Within r2SCAN, Hf3Pd3Al2 (P6_3/mcm) is found to have a magnitude of C_Q(Pd) of 21.7 MHz, a highest nuclear quadrupole resonance frequency of palladium of 6.13 MHz, a V_zz at the Al nucleus of -0.12 ×10²¹ V/m², an asymmetry parameter of the electric field gradient at Al of 0.00, a magnitude of C_Q(Al) of 0.420 MHz and a highest nuclear quadrupole resonance frequency of aluminum of 0.126 MHz. Within HSE06, Fr3YF7 (Cm) is found to have a theoretical minimum direct band gap of 2.89 eV and a theoretical E_g (with SOC) of 2.82 eV.